First-principles data

Crystal	Symmetry	Method	Result
GaRh4HfMg2	P4/mmm	r2SCAN meta-GGA	interband ε2 (3 eV) 12; interband ε2 (5 eV) 9.5
AuPt2Rh	P4/mmm	r2SCAN meta-GGA	interband ε2 (0.5 eV) 94; interband ε2 (0.75 eV) 78; interband ε2 (1 eV) 63; interband ε2 (1.25 eV) 48; interband ε2 (1.5 eV) 38; interband ε2 (2 eV) 23
MoWSi4	C2/m	r2SCAN meta-GGA	interband ε2 (0.5 eV) 1.9; interband ε2 (0.75 eV) 2.3; interband ε2 (1 eV) 2.8; interband ε2 (1.25 eV) 3.9; interband ε2 (1.5 eV) 7.0; interband ε2 (2 eV) 7.2
WTaC	P3m1	r2SCAN meta-GGA	interband ε2 (0.5 eV) 14; interband ε2 (0.75 eV) 17; interband ε2 (1 eV) 28; interband ε2 (1.25 eV) 30; interband ε2 (1.5 eV) 32; interband ε2 (2 eV) 21
Ag2Au2Sb	P4/mbm	r2SCAN meta-GGA	interband ε2 (0.5 eV) 110; interband ε2 (0.75 eV) 34; interband ε2 (1 eV) 22; interband ε2 (1.25 eV) 23; interband ε2 (1.5 eV) 20; interband ε2 (2 eV) 17
CuCeGe	P63/mmc	r2SCAN meta-GGA	interband ε2 (3 eV) 9.4; interband ε2 (5 eV) 11
Ba6PSe2Cl3	C2/m	r²SCAN+rVV10	interband ε2 (3 eV) 1.7; interband ε2 (5 eV) 2.8
Pr3Li4Ge4	Immm	r2SCAN meta-GGA	interband ε2 (3 eV) 14; interband ε2 (5 eV) 10
Al2Zn2Mg	I4/mmm	r2SCAN meta-GGA	interband ε2 (3 eV) 17; interband ε2 (5 eV) 2.5
Nb2TiC3	C2/m	r2SCAN meta-GGA	interband ε2 (3 eV) 12; interband ε2 (5 eV) 11
Al2Ni8P	Immm	r2SCAN meta-GGA	interband ε2 (3 eV) 9.4; interband ε2 (5 eV) 7.0
ZnSc2Si2	C2/m	r2SCAN meta-GGA	interband ε2 (3 eV) 15; interband ε2 (5 eV) 11
Nb5Mo4Co	P4/mmm	r2SCAN meta-GGA	interband ε2 (0.5 eV) 139; interband ε2 (0.75 eV) 55; interband ε2 (1 eV) 50; interband ε2 (1.25 eV) 39; interband ε2 (1.5 eV) 31; interband ε2 (2 eV) 24
Al3Pt4Mn	R-3m	r2SCAN meta-GGA	interband ε2 (3 eV) 10; interband ε2 (5 eV) 6.7
SrNi5Sn3	Cmcm	r2SCAN meta-GGA	interband ε2 (3 eV) 8.0; interband ε2 (5 eV) 6.9
Sn4Zr2HfSb2	C2	r2SCAN meta-GGA	interband ε2 (0.5 eV) 65; interband ε2 (0.75 eV) 47; interband ε2 (1 eV) 39; interband ε2 (1.25 eV) 36; interband ε2 (1.5 eV) 33; interband ε2 (2 eV) 30
Zn4Rh5Mg	P4/mmm	r2SCAN meta-GGA	interband ε2 (3 eV) 11; interband ε2 (5 eV) 4.5
Hf3Ni2Cu3	P-62m	r2SCAN meta-GGA	interband ε2 (0.5 eV) 72; interband ε2 (0.75 eV) 60; interband ε2 (1 eV) 51; interband ε2 (1.25 eV) 34; interband ε2 (1.5 eV) 26; interband ε2 (2 eV) 15
SnAu6Ag	Amm2	r2SCAN meta-GGA	interband ε2 (3 eV) 7.4; interband ε2 (5 eV) 5.1
Nb10Ge6P	P-31m	r2SCAN meta-GGA	interband ε2 (0.5 eV) 80; interband ε2 (0.75 eV) 62; interband ε2 (1 eV) 47; interband ε2 (1.25 eV) 36; interband ε2 (1.5 eV) 34; interband ε2 (2 eV) 21
Ga2RhHf6	P-62m	r2SCAN meta-GGA	interband ε2 (0.5 eV) 55; interband ε2 (0.75 eV) 35; interband ε2 (1 eV) 25; interband ε2 (1.25 eV) 22; interband ε2 (1.5 eV) 18; interband ε2 (2 eV) 18
InZnAu14	P4/mmm	r2SCAN meta-GGA	interband ε2 (0.5 eV) 72; interband ε2 (0.75 eV) 28; interband ε2 (1 eV) 12; interband ε2 (1.25 eV) 6.5; interband ε2 (1.5 eV) 4.2; interband ε2 (2 eV) 2.5
Y6P5Te	C2/m	r2SCAN meta-GGA	interband ε2 (3 eV) 9.1; interband ε2 (5 eV) 8.8
LaNiRhSbAs	P4/nmm	r2SCAN meta-GGA	interband ε2 (3 eV) 11; interband ε2 (5 eV) 7.3
Mg3Ag7In2	I4/mmm	r2SCAN meta-GGA	interband ε2 (0.5 eV) 62; interband ε2 (0.75 eV) 22; interband ε2 (1 eV) 13; interband ε2 (1.25 eV) 6.0; interband ε2 (1.5 eV) 4.6; interband ε2 (2 eV) 17
AgPd2La	Pmmn	r2SCAN meta-GGA	interband ε2 (0.5 eV) 44; interband ε2 (0.75 eV) 33; interband ε2 (1 eV) 26; interband ε2 (1.25 eV) 20; interband ε2 (1.5 eV) 16; interband ε2 (2 eV) 13
Sc2MgPt4In	P4/mmm	r2SCAN meta-GGA	interband ε2 (3 eV) 6.8; interband ε2 (5 eV) 10
hcp Pb	P63/mmc	r2SCAN meta-GGA	interband ε2 (3 eV) 9.6; interband ε2 (5 eV) 2.2
Sc3AsP2	Pnma	r2SCAN meta-GGA	interband ε2 (0.5 eV) 3.0; interband ε2 (0.75 eV) 0.72; interband ε2 (1 eV) 4.1; interband ε2 (1.25 eV) 15; interband ε2 (1.5 eV) 16; interband ε2 (2 eV) 14
ScPTe	Pmm2	r²SCAN+rVV10	interband ε2 (0.5 eV) 9.2; interband ε2 (0.75 eV) 10; interband ε2 (1 eV) 7.4; interband ε2 (1.25 eV) 8.1; interband ε2 (1.5 eV) 8.8; interband ε2 (2 eV) 12
RhMg4La	Pmma	r2SCAN meta-GGA	interband ε2 (3 eV) 8.8; interband ε2 (5 eV) 4.5
Co2CaSi	R-3m	r2SCAN meta-GGA	interband ε2 (0.5 eV) 18; interband ε2 (0.75 eV) 13; interband ε2 (1 eV) 10; interband ε2 (1.25 eV) 14; interband ε2 (1.5 eV) 13; interband ε2 (2 eV) 15